Computed values

Ti3NbC2N2 (R3m) by PET-OMat-S (machine-learned potential) → elastic constant C44 170.3 GPa, polycrystalline Poisson's ratio ν (Hill average) 0.250, longitudinal wave velocity of the polycrystalline aggregate 8.950 km/s, transverse elastic wave velocity in the polycrystal 5.167 km/s, θ_D from the mean sound velocity 785.8 K
InAl3La4 (C2/m) by rev-vdW-DF2 → E_f -0.44 eV/atom
rutile RuO2, applied [110]–[001] shear of +4.5% by GFN1-xTB (tight binding) → strain energy E_s 4.919 meV per atom, shearing stress (τ) 3.296 GPa
Pt2S3Te (P-1) by DFT (PBEsol) → maximum first-shell Pt–neighbour separation r_max 2.636 Å
Zn2Hg2Pd (R-3m) by MVS → electronic density of states near the Fermi level (within about 0.2 eV) 0.259 states/eV per atom
Ga4AlNP4 (R3m), biaxially strained by -4.5% in the (0001) plane, cell otherwise fixed by DFT (PBEsol) → strain energy E_s 58.80 meV per atom, average in-plane stress (tensile positive) -12.63 GPa
GeSi13 (Cm), under 0.5 GPa by HSE06@PBE → computed band gap E_g 1.10 eV
C6H2Br2N2O (P212121), at 1 GPa by HSE06+D3(BJ) → computed band gap E_g 2.67 eV
AlAuPt2 (P4/mmm) by MACE-MPA-0 (machine-learned potential) → lowest optical phonon frequency at Γ (imaginary shown as negative) 52.60 1/cm
Sn3Cd3Se5Te (C2/m) by DFT (PBEsol) → E_f -0.42 eV/atom
Ga6Ni5Mn (Immm), under biaxial strain of -2% in the (001) plane by hybrid DFT (HSE06) (remark: not the ground state; doubtful: it relaxed to a cell whose proportions differ from the given one's by over 8%) → magnetic moment per atom 0.37 μB/atom
CrGe2F6 (P-1) by DFT (LDA) → largest atomic spin magnetic moment 3.431 μ_B
monoclinic NbTe2, [010] axis strained uniaxially by +0.75% by SevenNet-l3i5 (machine-learned potential) → strain energy E_s 0.221 meV per atom, tension-positive uniaxial stress 0.335 GPa
TiZrGe (P-62m), under 15 GPa by DFT (PBEsol) → V/N 16.5 Å3/atom
NbTe4 (P4/mcc), +0.75% biaxial strain in the (100) plane by N12 → computed band gap E_g 0.00 eV [measured: unstrained NbTe4 (P4/mcc): band gap 0 eV (metallic, no gap)]
Sc2GeS4 (Fd-3m), using the Sc2GeSe4 cell parameters by SevenNet-0 (machine-learned potential) → bulk modulus B_0 32 GPa
ScHfBi (P4/nmm) by WC (remark: without LO-TO splitting) → highest-frequency Γ mode without LO–TO splitting 210 1/cm
Ga7N3As4 (R3m), under 16 GPa by DFT (r2SCAN) → electronic density of states near the Fermi level (within about 0.4 eV) 0.060 states/eV per atom
Mg3NbIr4 (I4/mmm) by mBEEF (remark: doubtful: it includes the strain energy of another functional's geometry) → ΔE relative to the P4/mmm configuration 23.66 meV per atom
Au5NiSb (P4/mmm) by PET-OMat-S (machine-learned potential) → V/N 19.1 Å3/atom
Al7Ir (Fm-3m) by DFT (r2SCAN) → V/N 15.0 Å3/atom
Al3BP4 (R3m) by CAM-B3LYP → computed min. direct gap 5.243 eV
Hf3SSe3Te2 (Cm), under biaxial strain of +1.6% in the (100) plane by HSE06+D3(BJ) → computed band gap E_g 0.59 eV
Fe6PbSi (R-3m) by BEEF-vdW → magnetic moment per atom 1.44 μB/atom